Computed values

formula, case, functional, remark, result
outward diffusion of N at the stepped Rh(211) surface, "the most weakly bound atom of an adsorbed layer of 9.9 N atoms/nm² (7 per cell), with the others left on the surface, from its most stable site up to 2.15 Å deep to that on the surface", rev-vdW-DF2, "not checked against measurements; a whole plane shifted sideways, so it may depend on the slab's size", overall activation barrier Ea (not ZPE-corrected) 0.75 eV; ZPE correction to Ea -0.03 eV; pre-exponential factor k0 of the rate coefficient at 300 °C 8.9e+12 s⁻¹
inward hopping of O atoms at the RhAl(110) surface with Al/Rh termination, "1.3 O atoms/nm², from its most stable site up to 2.15 Å deep to that 2.15 to 4.3 Å deep", BEEF-vdW on rescaled rev-vdW-DF2 geometries, not checked against measurements, overall activation barrier Ea (not ZPE-corrected) 0.38 eV
fluorinated α-Al2O3(0001) with 10.2 F/nm², "ligand transfer F* + SiCl4 → Cl* + SiFCl3, which hands Cl to a top Al atom (originally bonded to 2 O and 2 F; already with 1 Cl in place of as many F), 1.37 nm² cell", RPBE//r²SCAN+rVV10, r2SCAN+rVV10 missed its lab check on barriers; a lower path may exist; other bonds change too; the product has a lower form; the starting surface has a lower form, "effective activation energy Ea,eff (largest uphill climb from any state to a later one, desorption included) 2.53 eV"
(10-10) face of beta-Si3N4 carrying 4.5 NH2 and 4.5 NH groups per square nanometer, "etch step (*N)3Si(NH2) + HF(g) + H2O(g) → (*N)3SiF + H2O(g) + NH3(g) (HF replacing NH2, with H2O as the proton's relay), 1.32 nm² cell", rev-vdW-DF2//r²SCAN+rVV10, r2SCAN+rVV10 missed its lab check on barriers; a better way to the gas may need less, "largest forward energy span between any two states of the reaction profile, including desorption 1.06 eV"
inward diffusion of C at the ferromagnetic Ni(111) surface, "2.1 C atoms/nm², from its most stable site on the surface to that up to 2.15 Å deep", r²SCAN+rVV10 on rescaled rev-vdW-DF2 geometries, the same calculation in rev-vdW-DF2 missed its lab check, overall activation barrier Ea (not ZPE-corrected) 0.88 eV
inward diffusion of H at the Si-terminated ZrSi2(021) surface, "axes c < a < b, 1.6 H atoms/nm², from its most stable site up to 2.58 Å deep to that 2.58 to 5.16 Å deep", RPBE on rescaled rev-vdW-DF2 geometries, not checked against measurements, overall activation barrier Ea (not ZPE-corrected) 0.49 eV
amorphous AlOF (a-AlOF), "ligand transfer F* + SiBr4 → Br* + SiFBr3, which hands Br to a top Al atom (originally bonded to 4 F and 2 O), 1.39 nm² cell", rev-vdW-DF2//r²SCAN+rVV10, r2SCAN+rVV10 missed its lab check on barriers; a lower path may exist; includes a rearrangement after desorption; one site of one small amorphous model; the barrier may be largely the molecule's release from another site; the starting site has a lower form, "effective activation energy Ea,eff (largest uphill climb from any state to a later one, desorption included) 1.42 eV"
(100) surface of HfF4, "ligand transfer F* + Ga(CH3)3 → CH3* + GaF(CH3)2, which hands CH3 to a top Hf atom (originally bonded to 6 F), 1.52 nm² cell", HSE06-D3(BJ)//r²SCAN+rVV10, r2SCAN+rVV10 missed its lab check on barriers; a lower path may exist; a more strongly bound state lies off this path, "effective activation energy Ea,eff (largest uphill climb from any state to a later one, desorption included) 1.91 eV"
hydrogen diffusion from below toward the Ru(10-11) surface, "the most weakly bound atom of an adsorbed layer of 10.6 H atoms/nm² (7 per cell), with the others left on the surface, from its most stable site 2.15 to 4.3 Å deep to that up to 2.15 Å deep", BEEF-vdW on rescaled rev-vdW-DF2 geometries, not checked against measurements, overall activation barrier Ea (not ZPE-corrected) 0.79 eV
fluorinated (-111) surface of monoclinic ZrO2 with 18.0 F atoms per nm², "ligand transfer F* + BBr3 → Br* + BFBr2, which hands Br to a top Zr atom (originally bonded to 5 F and 3 O), 1.33 nm² cell", ωB97M-V//r²SCAN+rVV10, "r2SCAN+rVV10 missed its lab check on barriers; a higher saddle may lie on the way; includes a rearrangement after desorption; the starting site has a lower form; the surface is metastable, as it has a lower form", "effective activation energy Ea,eff (largest uphill climb from any state to a later one, desorption included) 0.37 eV"
inward hydrogen diffusion at Al3Ti(110) (Al-terminated), "the most weakly bound atom of an adsorbed layer of 10.0 H atoms/nm² (7 per cell), with the others left on the surface, from its most stable site on the surface to that up to 2.15 Å deep", rev-vdW-DF2, not checked against measurements, overall activation barrier Ea (not ZPE-corrected) 0.42 eV; ZPE correction to Ea 0.01 eV; pre-exponential factor k0 of the rate coefficient at 300 °C 8.2e+12 s⁻¹
bare GaP(110), "etch step *Ga + *PH2 + HCl(g) → *Ga-Cl + PH3(g) (HCl turning PH2 into PH3; once the site has reacted with 2 HCl), 1.25 nm² cell", ωB97M-V//r²SCAN+rVV10, not checked against measurements; a better way to the gas may need less; a lower path may exist; the saddle may be that of another motion, "effective activation energy Ea,eff (largest uphill climb from any state to a later one, desorption included) 1.01 eV"
clean β-Mo2N(001), "etch step *Mo + *NH2 + HF(g) → *Mo-F + NH3(g) (HF turning NH2 into NH3; once the site has reacted with 2 HF), 1.44 nm² cell", r²SCAN+rVV10, "not checked against measurements; a barrierless path may exist; a better way to the gas may need less; a higher saddle may lie on the way; its electronic state is in doubt; r2SCAN+rVV10's magnetism here may be an artefact; the surface is metastable, as it has a lower form", "effective activation energy Ea,eff (largest uphill climb from any state to a later one, desorption included) 1.94 eV"
GaF3(01-12) with one added GaF3 unit, "ligand transfer F* + SiCl4 → Cl* + SiFCl3, which hands Cl to the added Ga atom (originally bonded to 6 F), 2.01 nm² cell", HSE06-D3(BJ)//r²SCAN+rVV10, r2SCAN+rVV10 missed its lab check on barriers; includes a rearrangement after desorption; the barrier may be largely the molecule's release from another site, "effective activation energy Ea,eff (largest uphill climb from any state to a later one, desorption included) 0.73 eV"
inward diffusion of C at the Ni-terminated δ-Ni2Si(100) surface, "axes b < a < c, 1.9 C atoms/nm², from its most stable site up to 2.15 Å deep to that 2.15 to 4.3 Å deep", RPBE on rescaled rev-vdW-DF2 geometries, not checked against measurements; the saddle leads to a state with a displaced host atom, overall activation barrier Ea (not ZPE-corrected) 1.31 eV
RuAl(110) surface carrying 4.0 Cl atoms per nm² on its terrace, "etch step *RuCl + *Cl → RuCl2(g) (the Ru is an adatom, and takes Cl from the terrace), 1.00 nm² cell", rev-vdW-DF2//r²SCAN+rVV10, not checked against measurements; its electronic state is in doubt; r2SCAN+rVV10's magnetism here may be an artefact; the open-shell product is less sure, "effective activation energy Ea,eff (largest uphill climb from any state to a later one, desorption included) 5.09 eV"
inward diffusion of C at the Al-terminated NiAl(100) surface, "1.5 C atoms/nm², from its most stable site on the surface to that up to 2.15 Å deep", r²SCAN+rVV10 on rescaled rev-vdW-DF2 geometries, not checked against measurements; the saddle leads to a state with a displaced host atom, overall activation barrier Ea (not ZPE-corrected) 2.49 eV
upward diffusion of subsurface sulfur at the Si/Ti-terminated (0001) facet of Ti5Si3, "2.1 S atoms/nm², from its most stable site 2.15 to 4.3 Å deep to that up to 2.15 Å deep", rev-vdW-DF2, not checked against measurements, overall activation barrier Ea (not ZPE-corrected) 3.73 eV; ZPE correction to Ea -0.02 eV; pre-exponential factor k0 of the rate coefficient at 300 °C 6.5e+12 s⁻¹
inward diffusion of S at the Al/Co-terminated CoAl(110) surface, "1.5 S atoms/nm², from its most stable site on the surface to that 2.15 to 4.3 Å deep", rev-vdW-DF2, not checked against measurements; the saddle leads to a state with a displaced host atom, overall activation barrier Ea (not ZPE-corrected) 7.75 eV; ZPE correction to Ea 0.02 eV; pre-exponential factor k0 of the rate coefficient at 300 °C 1.4e+12 s⁻¹
Re(0001) with a terrace F coverage of 3.8 nm⁻², "etch step *ReF4 + *F → ReF5(g) (the Re is an adatom, and takes F from the terrace), 1.05 nm² cell", RPBE//r²SCAN+rVV10, not checked against measurements; the open-shell product is less sure, "effective activation energy Ea,eff (largest uphill climb from any state to a later one, desorption included) 2.32 eV"
"Ge(111) capped by a monolayer of H, one on each topmost Ge", "etch step (*Ge)SiCl3 + H(g) → *Ge• + SiHCl3(g) (H• breaking the last Si-Ge back bond, from the Si side), 1.25 nm² cell", HSE06-D3(BJ)//r²SCAN+rVV10, this method missed its lab check on barriers; no saddle was found; semilocal DFT tends to lower or remove radicals' barriers, "effective activation energy Ea,eff (largest uphill climb from any state to a later one, desorption included) 0.49 eV"
fivefold-coordinated site on ScF3(100), "ligand transfer F* + AlCl(CH3)2 → Cl* + AlF(CH3)2, which hands Cl to a top Sc atom (originally bonded to 5 F; already with 1 Cl in place of as many F), 1.62 nm² cell", HSE06-D3(BJ)//r²SCAN+rVV10, r2SCAN+rVV10 missed its lab check on barriers; a higher saddle may lie on the way; a lower path may exist; a more strongly bound state lies off this path; other bonds change too; the saddle covers only part of the step; the saddle may be that of another motion, "effective activation energy Ea,eff (largest uphill climb from any state to a later one, desorption included) 2.37 eV"
inward diffusion of H at the Cu(100) surface, "the most weakly bound atom of an adsorbed layer of 15.4 H atoms/nm² (9 per cell), with the others left on the surface, from its most stable site up to 2.15 Å deep to that 2.15 to 4.3 Å deep", RPBE on rescaled rev-vdW-DF2 geometries, "not checked against measurements; a host atom moved far off its site; metastable, as a structure with another adatom moved lies lower; the saddle leads to a state with another adatom moved", overall activation barrier Ea (not ZPE-corrected) 0.68 eV
"TiN(111), with a full layer of NH in the places of the next N", "reaction N-H* + TiBr4 → N-TiBr3* + HBr (first ligand exchange), 0.93 nm² cell", RPBE//r²SCAN+rVV10, "r2SCAN+rVV10 missed its lab check on barriers; a higher saddle may lie on the way; a lower path may exist; the path ends above the lowest product, and the step's own rise may be far lower", "maximum uphill energy along the full pathway through desorption, from any state to any later one 1.57 eV"
"hydroxylated β-Ga2O3 substrate, (010) face, OH site density 5.8 nm^-2 (terminal) and 5.8 nm^-2 (bridging)", "reaction O-H* + O-Sn(NMe2)3* → (O)2Sn(NMe2)2* + HNMe2 (later ligand exchange; following O-H* + Sn(NMe2)4 → O-Sn(NMe2)3* + HNMe2; the grafted Sn is bonded to one O and one OH of the surface), 1.37 nm² cell", rev-vdW-DF2//r²SCAN+rVV10, "r2SCAN+rVV10 missed its lab check on barriers; a higher saddle may lie on the way; the path ends above the lowest product, and the step's own rise may be far lower", "maximum uphill energy along the full pathway through desorption, from any state to any later one 1.42 eV"
(100) surface of LiF, "ligand transfer F* + SiCl(CH3)3 → Cl* + SiF(CH3)3, which hands Cl to a top Li atom (originally bonded to 5 F), 1.18 nm² cell", ωB97M-V//r²SCAN+rVV10, r2SCAN+rVV10 missed its lab check on barriers; the product has a lower form, "effective activation energy Ea,eff (largest uphill climb from any state to a later one, desorption included) 1.89 eV"
adsorbate-free anatase TiO2(101), "etch step *Ti + *OH + HBr(g) → *Ti-Br + H2O(g) (HBr turning OH into H2O; once the site has reacted with 1 HBr), 1.16 nm² cell", HSE06-D3(BJ)//r²SCAN+rVV10, not checked against measurements; a higher saddle may lie on the way; includes a rearrangement after desorption; the barrier may be largely the molecule's release from another site, "largest forward energy span between any two states of the reaction profile, including desorption 0.71 eV"
"aminated monoclinic HfO2(001), with 3.8 bridging NH2 and 3.8 bridging OH per nm²", "reaction N-H* + HfCl4 → N-HfCl3* + HCl (first ligand exchange), 1.06 nm² cell", rev-vdW-DF2//r²SCAN+rVV10, "r2SCAN+rVV10 missed its lab check on barriers; other bonds change too; the path ends above the lowest product, and the step's own rise may be far lower", "maximum uphill energy along the full pathway through desorption, from any state to any later one 1.98 eV"
ZnF2(110) with one added ZnF2 unit, "ligand transfer F* + SiHCl(CH3)2 → Cl* + SiHF(CH3)2, which hands Cl to the added Zn atom (originally bonded to 5 F), 1.65 nm² cell", ωB97M-V//r²SCAN+rVV10, r2SCAN+rVV10 missed its lab check on barriers; a more strongly bound state lies off this path; the product has a lower form, "effective activation energy Ea,eff (largest uphill climb from any state to a later one, desorption included) 1.08 eV"
AlF3/α-AlF3(01-12) with one AlF3 unit added, "ligand transfer F* + NbCl5 → Cl* + NbFCl4, which hands Cl to the added Al atom (originally bonded to 5 F), 1.92 nm² cell", r²SCAN+rVV10, this method missed its lab check on barriers; a higher saddle may lie on the way; a lower path may exist; a more strongly bound state lies off this path; the barrier may be largely the molecule's release from another site, "effective activation energy Ea,eff (largest uphill climb from any state to a later one, desorption included) 1.88 eV"
"fluorinated wurtzite ZnO(10-10), with 11.9 F per nm²", "ligand transfer F* + B(NMe2)3 → NMe2* + BF(NMe2)2, which hands NMe2 to a top Zn atom (originally bonded to 4 F and 1 O), 1.34 nm² cell", rev-vdW-DF2//r²SCAN+rVV10, "r2SCAN+rVV10 missed its lab check on barriers; other bonds change too; the path was followed in a higher electronic state; the product has a lower form; the surface is metastable, as it has a lower form", "effective activation energy Ea,eff (largest uphill climb from any state to a later one, desorption included) 1.13 eV"
H-terminated InN(0001) apart from the reaction site, "reaction SiH3* + H* → SiH4(g) (recombinative desorption) at two neighbouring top atoms (In-SiH3 and In-H), H on three top atoms in four, 1.30 nm² cell", RPBE//r²SCAN+rVV10, r2SCAN+rVV10 missed its lab check on barriers, "maximum uphill energy along the full pathway through desorption, from any state to any later one 1.21 eV"